First-principles data

Crystal, Symmetry, System, Functional, Remark, Result
tetragonal AlInN₄Sc₂, No. 123, -, DFT (PBEsol), -, V/N 11.0 Å³ per atom
trigonal Bi₄GeTe₇, No. 164, -, GFN1-xTB (tight binding), -, V/N 28.9 Å³ per atom
Ru4GeSi3, Pm, -, SevenNet-l3i5 (machine-learned potential), without LO-TO splitting, maximum zone-center phonon frequency (no LO-TO splitting) 396 cm^-1
monoclinic MoS₅SeW₂, No. 8, "uniaxial strain ∥ [010]: +2%, transverse dimensions constant", PBE+D3(BJ), -, calculated E_gap 0.87 eV